Calculated properties

We ran r2SCAN+rVV10 on BaAgP7 (P21/m, #11) and found that its net magnetic moment μ is 0.00 μ_B/atom.
We ran r2SCAN meta-GGA on Mg3Zn2F10 (C2/m, #12) and found that its net magnetic moment μ is 0.00 μ_B/atom.